DFT results

When SiC (P63mc) (wurtzite structure, in shear on (10-10) along [-12-10], other stresses relaxed) is calculated with DFT (r2SCAN), the distance between the Si-C neighbours that the load stretches most (at 17.5% shear strain) is 1.951 Å, the distance between the Si-C neighbours that the load stretches most (at 21% shear strain) is 1.966 Å, the distance between the Si-C neighbours that the load stretches most (at 24.5% shear strain) is 1.978 Å, the distance between the Si-C neighbours that the load stretches most (at 28% shear strain) is 1.988 Å, the distance between the Si-C neighbours that the load stretches most (at 31.5% shear strain) is 1.994 Å and the distance between the Si-C neighbours that the load stretches most (at 35% shear strain) is 1.995 Å.